Computed values

crystal	symmetry	case	method	remark	result
Hf3Pt2NiAl3	P-62m	-	r2SCAN meta-GGA	-	c33 225.8 GPa; c44 112.0 GPa; VRH Poisson's ratio 0.284; polycrystalline longitudinal elastic wave velocity v_l 4.921 km/s; S-wave velocity of the polycrystalline material 2.703 km/s; Debye temperature derived from elastic moduli 350.6 K
Pb2STe	P-1	neutral S vacancy, 32-atom cell, from the pure elements	r2SCAN meta-GGA	doubtful	E_f 2.3 eV
TiRhSi	Pnma	(100) surface, 9.3 Å film	rev-vdW-DF2	-	electron work function 3.6 eV
Ta2GaC MAX phase	-	substitutional lithium on the gallium site, 1 out of 8	r2SCAN meta-GGA	-	energy of substitution 1.2 eV
GaAl3P2As2	Amm2	neutral antisite phosphorus on the gallium sublattice, 32-atom supercell	HSE06 hybrid DFT	doubtful	cell spin magnetic moment 0.500 Bohr magnetons; largest local magnetic moment (spin contribution) 0.052 Bohr magnetons
Mg3Rh3In	R-3m	substitutional copper on the rhodium site, 1 out of 12	HSE06 hybrid DFT	-	D(E) averaged from about 0.4 eV below to about 0.4 eV above E_F 0.201 states/eV per atom
V5RuSi2	P-4m2	neutral V vacancy (site 2 of 2), 32-atom cell, from the pure elements	HSE06 hybrid DFT	doubtful: it includes the strain energy of another functional's geometry	E_f 3.5 eV
TaP	I41md	substitutional sulfur on the phosphorus site, 1 out of 18	DFT-LDA	doubtful: it includes the strain energy of another functional's geometry	energy of substitution -0.4 eV
Ca5PdAu4	-	(110) film, around 8 Å in thickness	DFT (PBEsol)	-	D(E) averaged from about 0.2 eV below to about 0.2 eV above E_F 0.563 states/eV per atom
Mg2LaAs2	P-3m1	-	DFT (PBEsol)	-	V/N 24 A^3/atom
CoNiCu3(110) surface	I4mm	slab thickness = 5.3 Å	HSE06 hybrid DFT	doubtful: the cells may be in different spin or electronic states, so their differences needn't come from the stated change	electron work function 4.3 eV
Sc4SiTe3	I4/mmm	substitutional selenium on the tellurium site (site 1 of 2), 1 out of 15	r2SCAN+rVV10	-	D(E) averaged from about 0.4 eV below to about 0.4 eV above E_F 0.442 states/eV per atom
SnGe11	Pm	-	HSE06 hybrid DFT	-	D(E) averaged from about 0.4 eV below to about 0.4 eV above E_F 0.021 states/eV per atom
B4P2AsSb	Cm	(010) surface, 8.4 Å film	HSE06 hybrid DFT	-	calculated minimum direct band gap 1.306 eV
VHfTaO6(100) surface	P42nm	slab thickness = 9.5 Å	HSE06 hybrid DFT	-	net spin moment 0.2 μ_B/atom
TaFe2Al	P4/mmm	substitutional lead on the aluminum site, 1 out of 8	r2SCAN meta-GGA	-	cell length a 4.142 Å; unit-cell edge length c 3.015 Å; avg. dopant–NN distance (8 neighbors) 2.622 Å; lattice volume change on a per-atom basis 2.022 %
ZrNi2Si2	I4/mmm	Sc substituting for Zr, 1 in 5	HSE06 hybrid DFT	-	D(E) averaged from about 0.4 eV below to about 0.4 eV above E_F 0.390 states/eV per atom
TiSnS4	Imma	-	r2SCAN meta-GGA	doubtful	hole effective mass (harmonic mean over directions) 0.310 m₀
In4Al4As5Sb3	Cm	neutral antisite antimony on the indium sublattice (site 3 of 4), 32-atom supercell	r2SCAN meta-GGA	-	average outward relaxation of the first-neighbor shell around the defect 0.117 Å; maximum displacement of a host atom from its unrelaxed position 0.153 Å
In7P6Sb	P1	-	r2SCAN meta-GGA	-	cell length a 4.241 Å; b-axis length 7.341 Å; unit-cell edge length c 12.72 Å
InGaN2	R3m	substitutional oxygen on the nitrogen site (next to 1 Ga and 3 In), 1 out of 14	r2SCAN meta-GGA	-	cell length a 3.363 Å; unit-cell edge length c 16.67 Å; avg. dopant–NN distance (4 neighbors) 2.126 Å; lattice volume change on a per-atom basis 0.701 %
BSe	R3m	sheet, N = 2 layers	PBEsol+D3(BJ)	-	calculated band gap E_g 2.4 eV
YScInN3	P4/nmm	(001) surface, 13.9 Å film	DFT (PBEsol)	-	electron affinity 3.0 eV
Zr6VSb2	P31m	-	HSE06 hybrid DFT	-	D(E) averaged from about 0.4 eV below to about 0.4 eV above E_F 0.618 states/eV per atom